Simulation summary

the reaction SiBrCH3* → CH3* + SiBr* on Si-terminated Mo3Si(110) by harmonic transition-state theory on rev-vdW-DF2 (remark: this method missed its lab check on barriers) => log10 k_fwd (s⁻¹) at 200 °C -1.5, log10 k_fwd (s⁻¹) at 300 °C 0.9, log10 k_fwd (s⁻¹) at 400 °C 2.6, log10 of the reverse rate coefficient in s⁻¹ per surface site at 300 °C, for unit coverages of the reacting species 2.9